Task: estimate the DFT (PBEsol) result for Ga at the Σ19 (116) symmetric tilt grain boundary about [11̄0] in bcc Mo (0.61 nm² per solute atom) (remark: only its sign in r2SCAN was checked against measurements).
Answer: effect of solute on work of separation, per solute atom, Rice-Wang (positive = cohesion-enhancing, negative = embrittling), ground-state solute site on either fracture surface -0.79 eV